Relaxed structures from a DFT study of interstitial As at the 30° Shockley partial in Si (Fd-3m)

They can include metastable forms and reference structures, such as a clean host or a free molecule. Learned potentials proposed many of the starting structures, and made any amorphous part.

The defect in the dipole's cell (AsSi576, net moment 1 μB), relaxed in r2SCAN:
577
Lattice="20.5541 -18.8822 0.9265 19.5229 18.8822 -0.7957 0 0 15.3992" pbc="T T T"
Si 11.987 6.645 -0.265
Si 12 9.024 -0.304
Si 27.568 9.826 -0.269
Si 25.379 6.679 -0.189
Si 25.362 9.026 -0.189
Si 14.242 9.8 -0.184
Si 16.549 3.529 -0.087
Si 16.501 5.885 -0.147
Si 23.171 5.886 -0.134
Si 18.726 6.666 -0.123
Si 18.71 9.022 -0.13
Si 20.933 9.807 -0.131
Si 14.277 12.165 -0.15
Si 20.944 12.164 -0.095
Si 16.515 12.95 -0.092
Si 23.162 12.952 -0.127
Si 23.199 15.308 -0.057
Si 16.583 15.309 -0.007
Si 18.819 16.106 0.002
Si 12.377 -0.412 0.14
Si 14.549 0.387 0.065
Si 12.422 -2.779 0.266
Si 25.742 -2.731 0.252
Si 28.092 -6.661 0.413
Si 10.289 -6.035 0.435
Si 10.284 -3.727 0.438
Si 8.05 -6.725 0.556
Si 30.371 -5.97 0.566
Si 5.881 -2.771 0.676
Si 30.676 -3.682 0.92
Si 5.952 -0.39 0.854
Si 3.788 0.411 0.948
Si 32.848 -2.809 1.083
Si 39.549 -0.406 1.078
Si 37.355 0.394 1.134
Si 4.063 2.766 1.168
Si 6.332 3.53 1.248
Si 32.861 -0.419 1.343
Si 6.377 5.894 1.323
Si 33.117 3.601 1.436
Si 33.133 5.941 1.477
Si 8.627 6.644 1.524
Si 30.913 2.851 1.629
Si 28.701 6.715 1.594
Si 28.689 9.054 1.625
Si 10.9 9.792 1.621
Si 9.184 -0.624 1.719
Si 10.948 2.694 1.683
Si 13.138 5.875 1.688
Si 26.504 5.897 1.718
Si 24.253 9.804 1.746
Si 28.875 -0.414 1.845
Si 24.346 2.747 1.832
Si 13.172 3.513 1.763
Si 26.546 3.543 1.753
Si 19.841 5.881 1.809
Si 15.369 6.662 1.765
Si 22.058 6.666 1.793
Si 15.365 9.022 1.755
Si 22.038 9.019 1.789
Si 17.595 9.806 1.795
Si 17.618 12.165 1.834
Si 24.255 12.152 1.779
Si 19.845 12.954 1.842
Si 24.468 0.393 1.914
Si 17.677 2.742 1.859
Si 19.893 3.526 1.858
Si 19.901 15.311 1.922
Si 22.122 16.111 1.893
Si 15.592 -0.402 2.038
Si 22.265 -0.399 1.959
Si 11.243 0.367 2.037
Si 17.797 0.39 1.996
Si 17.96 -16.118 2.101
Si 20.187 -15.321 2.084
Si 20.171 -3.537 2.107
Si 15.722 -2.755 2.125
Si 22.386 -2.752 2.109
Si 20.238 -12.963 2.154
Si 15.821 -12.161 2.206
Si 22.469 -12.179 2.17
Si 15.821 -9.812 2.229
Si 22.487 -9.819 2.198
Si 18.037 -9.028 2.193
Si 24.72 -9.041 2.246
Si 18.015 -6.675 2.178
Si 24.71 -6.678 2.22
Si 13.57 -5.907 2.242
Si 20.231 -5.891 2.167
Si 13.525 -3.554 2.191
Si 26.926 -3.536 2.201
Si 11.388 -9.066 2.346
Si 26.945 -5.895 2.307
Si 9.17 -2.884 2.329
Si 30.915 0.588 2.257
Si 29.208 -9.856 2.413
Si 11.376 -6.728 2.37
Si 29.159 -2.726 2.393
Si 31.495 -6.726 2.53
Si 6.944 -5.954 2.5
Si 6.963 -3.616 2.55
Si 33.747 -5.947 2.721
Si 7.256 0.366 2.702
Si 33.95 -3.6 2.934
Si 36.147 -2.78 2.913
Si 2.717 -0.403 2.867
Si 0.526 0.4 2.923
Si 36.315 -0.414 3.075
Si 34.151 0.388 3.163
Si 7.476 2.706 3.156
Si 34.207 2.768 3.316
Si 32.027 6.713 3.419
Si 9.746 3.43 3.541
Si 29.794 3.704 3.515
Si 9.754 5.821 3.485
Si 29.788 6.016 3.527
Si 11.995 6.626 3.597
Si 12.012 8.998 3.569
Si 27.582 9.813 3.576
Si 14.314 2.734 3.729
Si 27.656 2.754 3.67
Si 16.494 5.88 3.706
Si 23.18 5.885 3.712
Si 18.719 6.665 3.727
Si 25.391 6.677 3.65
Si 18.709 9.022 3.721
Si 25.368 9.027 3.656
Si 14.249 9.786 3.683
Si 20.931 9.81 3.718
Si 14.283 12.148 3.727
Si 23.17 12.958 3.719
Si 27.71 0.379 3.753
Si 21.022 2.743 3.788
Si 16.539 3.523 3.764
Si 23.23 3.531 3.755
Si 20.95 12.167 3.755
Si 16.52 12.942 3.774
Si 23.22 15.314 3.79
Si 18.95 -0.397 3.91
Si 25.531 -0.399 3.876
Si 14.432 0.384 3.945
Si 21.153 0.39 3.881
Si 16.633 15.299 3.9
Si 18.846 16.105 3.888
Si 21.274 -16.114 4.003
Si 23.517 -15.32 4.027
Si 16.844 -3.542 4.049
Si 23.53 -3.54 4.049
Si 19.05 -2.75 4.02
Si 12.221 -0.43 4.046
Si 16.889 -15.312 4.053
Si 16.92 -12.957 4.113
Si 23.576 -12.961 4.099
Si 19.139 -12.171 4.088
Si 19.147 -9.815 4.115
Si 21.37 -9.032 4.119
Si 21.351 -6.676 4.1
Si 16.901 -5.894 4.103
Si 23.577 -5.896 4.127
Si 12.412 -2.775 4.121
Si 25.755 -2.746 4.081
Si 25.818 -12.187 4.165
Si 12.508 -9.837 4.241
Si 25.846 -9.819 4.186
Si 14.713 -9.031 4.163
Si 14.692 -6.682 4.154
Si 28.088 -9.042 4.307
Si 28.102 -6.662 4.259
Si 10.245 -5.915 4.292
Si 10.224 -3.554 4.301
Si 8.046 -6.724 4.405
Si 30.345 -5.851 4.376
Si 30.375 -3.459 4.352
Si 5.922 -2.789 4.519
Si 6.131 -0.427 4.642
Si 32.671 -2.742 4.725
Si 30.941 0.604 4.705
Si 3.923 0.394 4.754
Si 32.997 -0.401 5.049
Si 39.509 -0.405 4.979
Si 37.32 0.401 5.049
Si 4.082 2.758 5.008
Si 6.346 3.521 5.082
Si 6.386 5.889 5.165
Si 33.133 3.613 5.255
Si 33.139 5.95 5.323
Si 30.932 2.861 5.352
Si 8.632 6.645 5.37
Si 10.882 9.834 5.449
Si 10.92 2.678 5.549
Si 28.695 6.724 5.486
Si 28.687 9.06 5.495
Si 28.976 -0.36 5.635
Si 13.158 3.492 5.623
Si 26.54 3.546 5.592
Si 13.132 5.856 5.55
Si 26.498 5.901 5.568
Si 15.366 6.647 5.623
Si 22.057 6.668 5.634
Si 15.368 9.007 5.614
Si 22.038 9.02 5.635
Si 24.249 9.81 5.587
Si 24.251 12.155 5.629
Si 17.678 2.743 5.703
Si 24.341 2.747 5.685
Si 19.892 3.529 5.7
Si 19.842 5.883 5.653
Si 17.598 9.797 5.651
Si 17.625 12.155 5.691
Si 19.853 12.95 5.695
Si 22.146 16.11 5.748
Si 15.623 -0.403 5.84
Si 22.244 -0.4 5.832
Si 17.816 0.392 5.811
Si 24.441 0.393 5.796
Si 19.929 15.306 5.787
Si 20.187 -15.315 5.944
Si 17.961 -16.111 5.966
Si 20.238 -12.958 6.008
Si 22.467 -12.171 6.024
Si 22.489 -9.812 6.048
Si 18.039 -9.026 6.044
Si 18.013 -6.674 6.031
Si 20.23 -5.891 6.018
Si 13.529 -3.558 6.038
Si 20.172 -3.537 5.954
Si 26.924 -3.508 6.049
Si 15.723 -2.756 5.963
Si 22.388 -2.753 5.951
Si 11.086 0.347 5.988
Si 15.826 -12.155 6.051
Si 15.823 -9.807 6.079
Si 24.723 -9.031 6.097
Si 24.717 -6.668 6.068
Si 13.575 -5.91 6.083
Si 26.953 -5.876 6.147
Si 29.161 -2.681 6.15
Si 11.388 -9.068 6.17
Si 11.379 -6.732 6.17
Si 29.206 -9.854 6.26
Si 31.457 -6.664 6.344
Si 9.145 -2.873 6.308
Si 6.939 -5.956 6.354
Si 6.946 -3.62 6.43
Si 33.703 -5.905 6.553
Si 33.75 -3.535 6.671
Si 36.014 -2.767 6.718
Si 2.784 -0.402 6.671
Si 0.592 0.401 6.742
Si 7.09 0.395 6.657
Si 9.14 -0.621 6.965
Si 36.162 -0.4 6.953
Si 7.447 2.725 7.026
Si 33.954 0.421 7.058
Si 34.16 2.784 7.169
Si 29.844 3.56 7.347
Si 9.746 5.83 7.338
Si 32.03 6.72 7.267
Si 9.732 3.441 7.397
Si 29.827 5.917 7.367
Si 11.985 6.647 7.441
Si 11.996 9.028 7.402
Si 27.567 9.83 7.425
Si 27.652 2.783 7.513
Si 25.369 6.698 7.484
Si 25.357 9.039 7.497
Si 14.237 9.806 7.519
Si 27.835 0.434 7.562
Si 14.331 2.73 7.578
Si 21.008 2.744 7.634
Si 16.55 3.526 7.614
Si 23.213 3.537 7.597
Si 16.504 5.88 7.558
Si 23.167 5.89 7.558
Si 18.727 6.663 7.578
Si 18.714 9.019 7.575
Si 20.936 9.805 7.571
Si 14.262 12.174 7.554
Si 20.948 12.161 7.61
Si 16.505 12.952 7.61
Si 23.166 12.951 7.575
Si 25.625 -0.387 7.697
Si 21.098 0.391 7.728
Si 16.561 15.312 7.703
Si 23.211 15.306 7.653
Si 18.806 16.107 7.711
Si 21.292 -16.112 7.85
Si 12.377 -0.412 7.84
Si 18.899 -0.399 7.764
Si 14.549 0.384 7.765
Si 16.863 -15.316 7.907
Si 23.531 -15.321 7.869
Si 23.582 -12.962 7.944
Si 19.132 -12.173 7.94
Si 21.353 -6.674 7.949
Si 16.831 -3.539 7.896
Si 23.522 -3.532 7.894
Si 19.034 -2.751 7.861
Si 25.747 -2.738 7.925
Si 16.909 -12.959 7.966
Si 25.825 -12.191 8.01
Si 19.146 -9.816 7.965
Si 25.847 -9.821 8.033
Si 14.707 -9.033 8.014
Si 21.37 -9.031 7.969
Si 14.682 -6.684 8.007
Si 16.891 -5.892 7.954
Si 23.579 -5.89 7.974
Si 12.422 -2.779 7.965
Si 12.494 -9.817 8.091
Si 28.091 -6.655 8.105
Si 10.291 -6.034 8.134
Si 10.286 -3.727 8.137
Si 30.339 -3.434 8.124
Si 28.086 -9.037 8.154
Si 30.326 -5.828 8.219
Si 8.051 -6.723 8.253
Si 5.89 -2.772 8.382
Si 32.604 -2.717 8.585
Si 5.955 -0.39 8.557
Si 3.792 0.412 8.653
Si 39.549 -0.406 8.785
Si 37.356 0.395 8.844
Si 4.065 2.767 8.87
Si 6.333 3.532 8.948
Si 32.827 -0.37 8.991
Si 6.377 5.897 9.023
Si 33.115 3.614 9.13
Si 33.134 5.952 9.175
Si 8.627 6.65 9.224
Si 30.9 2.899 9.315
Si 28.696 6.73 9.288
Si 28.688 9.065 9.322
Si 10.875 9.847 9.296
Si 9.186 -0.625 9.42
Si 10.949 2.693 9.383
Si 26.507 3.615 9.405
Si 13.139 5.875 9.387
Si 26.485 5.949 9.393
Si 24.256 9.803 9.444
Si 24.331 2.76 9.519
Si 13.174 3.512 9.464
Si 19.844 5.879 9.509
Si 15.369 6.664 9.465
Si 22.059 6.665 9.491
Si 15.362 9.025 9.453
Si 22.042 9.017 9.489
Si 17.594 9.807 9.495
Si 17.613 12.167 9.532
Si 24.259 12.15 9.479
Si 19.842 12.954 9.542
Si 22.238 -0.394 9.642
Si 28.816 -0.341 9.565
Si 24.433 0.402 9.585
Si 17.678 2.74 9.559
Si 19.894 3.525 9.556
Si 19.894 15.311 9.623
Si 22.118 16.109 9.596
Si 15.594 -0.403 9.738
Si 11.246 0.367 9.738
Si 17.797 0.388 9.694
Si 17.961 -16.117 9.805
Si 20.188 -15.319 9.787
Si 20.154 -3.537 9.794
Si 15.724 -2.756 9.824
Si 22.359 -2.747 9.781
Si 20.238 -12.962 9.855
Si 15.822 -12.155 9.905
Si 22.469 -12.177 9.871
Si 15.822 -9.807 9.929
Si 22.486 -9.818 9.897
Si 18.037 -9.026 9.892
Si 24.718 -9.037 9.944
Si 18.013 -6.674 9.877
Si 24.706 -6.674 9.917
Si 13.572 -5.905 9.942
Si 20.229 -5.89 9.864
Si 13.527 -3.553 9.891
Si 26.886 -3.517 9.892
Si 29.107 -2.679 9.926
Si 30.883 0.642 9.909
Si 11.389 -9.062 10.045
Si 26.936 -5.882 9.995
Si 9.176 -2.884 10.032
Si 29.202 -9.849 10.109
Si 11.377 -6.725 10.07
Si 31.447 -6.648 10.189
Si 6.947 -5.956 10.201
Si 6.97 -3.618 10.254
Si 33.698 -5.902 10.394
Si 7.26 0.367 10.404
Si 33.722 -3.539 10.517
Si 36 -2.776 10.561
Si 2.717 -0.404 10.569
Si 0.525 0.399 10.626
Si 36.274 -0.419 10.762
Si 34.104 0.38 10.858
Si 7.478 2.708 10.855
Si 34.189 2.762 11.01
Si 32.029 6.721 11.12
Si 9.748 3.434 11.24
Si 29.783 3.739 11.207
Si 9.754 5.825 11.182
Si 29.785 6.043 11.225
Si 11.998 9.025 11.242
Si 27.569 0.569 11.33
Si 27.601 2.892 11.319
Si 11.99 6.645 11.284
Si 27.584 9.812 11.28
Si 14.317 2.733 11.429
Si 16.496 5.88 11.404
Si 23.18 5.888 11.412
Si 18.722 6.664 11.427
Si 25.388 6.685 11.353
Si 18.71 9.021 11.419
Si 25.368 9.032 11.359
Si 14.236 9.81 11.366
Si 20.933 9.808 11.418
Si 14.26 12.179 11.399
Si 23.172 12.953 11.42
Si 21.021 2.744 11.489
Si 16.543 3.523 11.465
Si 23.227 3.535 11.454
Si 20.95 12.165 11.452
Si 16.501 12.953 11.46
Si 23.222 15.311 11.488
Si 18.949 -0.397 11.61
Si 25.469 -0.375 11.551
Si 14.437 0.384 11.646
Si 21.15 0.391 11.579
Si 16.552 15.313 11.551
Si 18.792 16.106 11.561
Si 21.274 -16.115 11.704
Si 23.516 -15.32 11.728
Si 16.846 -3.541 11.749
Si 23.47 -3.537 11.724
Si 19.052 -2.75 11.719
Si 25.668 -2.732 11.74
Si 12.225 -0.43 11.747
Si 16.875 -15.317 11.751
Si 16.914 -12.96 11.813
Si 23.574 -12.961 11.799
Si 19.134 -12.174 11.788
Si 19.143 -9.817 11.814
Si 21.367 -9.034 11.818
Si 21.346 -6.678 11.8
Si 16.903 -5.892 11.804
Si 23.57 -5.893 11.824
Si 12.417 -2.775 11.823
Si 25.817 -12.186 11.864
Si 12.511 -9.831 11.942
Si 25.841 -9.819 11.885
Si 14.715 -9.027 11.864
Si 14.694 -6.679 11.855
Si 28.084 -6.659 11.948
Si 30.306 -3.435 11.889
Si 28.082 -9.039 12.004
Si 10.247 -5.915 11.993
Si 10.229 -3.554 12.003
Si 8.049 -6.725 12.108
Si 30.311 -5.825 12.071
Si 5.923 -2.791 12.218
Si 6.132 -0.428 12.341
Si 30.886 0.625 12.342
Si 32.578 -2.726 12.458
Si 3.925 0.393 12.452
Si 32.924 -0.396 12.748
Si 39.49 -0.407 12.67
Si 37.294 0.393 12.739
Si 4.083 2.757 12.708
Si 6.346 3.521 12.781
Si 6.386 5.89 12.863
Si 30.911 2.864 13.038
Si 33.12 3.603 12.954
Si 33.135 5.943 13.023
Si 28.786 -0.179 13.13
Si 8.632 6.647 13.068
Si 10.882 9.837 13.137
Si 10.921 2.68 13.247
Si 13.129 5.865 13.239
Si 28.697 6.723 13.196
Si 28.689 9.059 13.201
Si 13.158 3.498 13.317
Si 26.53 3.566 13.305
Si 26.494 5.914 13.278
Si 15.363 6.656 13.314
Si 22.06 6.666 13.339
Si 15.361 9.019 13.299
Si 22.039 9.018 13.337
Si 17.594 9.803 13.342
Si 24.253 9.802 13.296
Si 24.252 12.149 13.332
Si 28.799 -2.482 13.361
Si 17.682 2.743 13.405
Si 24.336 2.756 13.387
Si 19.897 3.528 13.405
Si 19.844 5.882 13.356
Si 17.618 12.163 13.376
Si 19.847 12.952 13.386
Si 22.13 16.109 13.432
Si 15.629 -0.403 13.543
Si 22.236 -0.398 13.535
Si 17.823 0.391 13.517
Si 24.429 0.402 13.5
Si 19.905 15.309 13.459
Si 20.177 -15.32 13.642
Si 17.948 -16.119 13.662
Si 20.232 -12.963 13.707
Si 22.463 -12.175 13.724
Si 22.484 -9.816 13.748
Si 18.037 -9.027 13.744
Si 18.013 -6.675 13.732
Si 20.229 -5.891 13.719
Si 13.534 -3.557 13.741
Si 20.17 -3.537 13.659
Si 26.76 -3.529 13.709
Si 15.729 -2.756 13.667
Si 22.383 -2.75 13.657
Si 11.087 0.348 13.687
Si 15.822 -12.159 13.751
Si 15.821 -9.809 13.78
Si 24.717 -9.035 13.797
Si 24.709 -6.672 13.769
Si 13.577 -5.909 13.785
Si 26.946 -5.886 13.844
Si 11.389 -9.068 13.872
Si 11.38 -6.731 13.872
Si 29.205 -9.851 13.955
Si 31.465 -6.662 14.023
Si 9.146 -2.873 14.007
Si 6.939 -5.958 14.055
Si 6.946 -3.621 14.129
Si 33.71 -5.906 14.252
Si 33.74 -3.544 14.387
Si 36.001 -2.772 14.415
Si 2.778 -0.403 14.364
Si 0.585 0.399 14.432
Si 7.09 0.395 14.355
Si 36.139 -0.404 14.647
Si 9.14 -0.621 14.663
Si 7.448 2.725 14.725
As 30.483 -1.956 14.827
Si 33.918 0.393 14.766
Si 34.143 2.762 14.87
Si 9.747 5.83 15.035
Si 32.028 6.712 14.969
Si 9.732 3.442 15.095
Si 29.849 3.533 15.058
Si 29.83 5.897 15.074
Si 27.831 0.415 15.246
Si 27.653 2.764 15.217
Si 14.33 2.734 15.274
Si 21.015 2.742 15.341
Si 23.222 3.534 15.31
Si 25.62 -0.383 15.4
Si 21.112 0.388 15.444
Si 21.288 -16.115 15.545
Si 18.909 -0.399 15.472
Si 16.848 -15.328 15.604
Si 23.528 -15.323 15.567
Si 23.581 -12.963 15.642
Si 19.126 -12.179 15.639
Si 16.838 -3.539 15.601
Si 23.521 -3.533 15.608
Si 19.044 -2.751 15.572
Si 16.903 -12.968 15.664
Si 25.824 -12.194 15.708
Si 19.143 -9.82 15.665
Si 25.847 -9.824 15.732
Si 14.707 -9.036 15.715
Si 21.368 -9.034 15.67
Si 14.682 -6.685 15.708
Si 21.353 -6.676 15.65
Si 16.892 -5.893 15.655
Si 23.58 -5.892 15.678
Si 12.493 -9.823 15.792
Si 28.088 -9.044 15.854
